Calculated properties

Crystal & Symmetry & System & Theory & Result \\
\hline
rhombohedral iron(III) bromide & R-3, No. 148 & pressure: 2 GPa & rVV10 & magnetization M 0.00 μB/atom \\
cubic Co₂TiGe & Pm-3m, No. 221 & - & PET-OMat-S (machine-learned potential) & G_VRH 68.51 GPa; Young's modulus (Voigt–Reuss–Hill average) 179.6 GPa; largest normal-mode wavenumber at the simulation cell's Brillouin-zone center 314.1 cm⁻¹; relative energy vs. Fm-3m ordering 150.8 meV/atom; Poisson's ratio ν_H in the Hill approximation 0.311 \\